First-principles data

Formula & Space group & Theory & Result \\
\hline
Ce6 Nb1 O12 & R-3 & r2SCAN+U & formation energy -3.74 eV per atom \\
Mg2CoRuSb2 & Ibam & DFT (r2SCAN) & shear modulus 43.3 GPa; Young's modulus 112 GPa; Poisson ratio 0.29; density 6.64 g/cm³; hydrostatic bulk modulus 88.7 GPa; universal anisotropy index 0.84 \\
F6 Pu1 Rb1 & R-3 & r2SCAN+U & site moments (Pu) 2.68 μB \\
Cu3 K3 Nb2 Se8 & C2/c & r2SCAN+rVV10 shifted to the HSE06 gap & refractive index at 589 nm (nearly perpendicular to the ab plane) 2.58; refractive index at 589 nm (at 8° from a) 2.76; refractive index at 589 nm (along b) 2.84 \\